Simulation summary

MgAg$_5$Zn$_2$Ga (Cmc2$_1$, No. 36)
functional: r2SCAN meta-GGA
average volume per atom: 16.9 Å³/atom

RbKAg$_2$Po$_2$ (P$\bar{3}$m1, No. 164)
functional: r2SCAN+rVV10
average volume per atom: 34.1 Å³/atom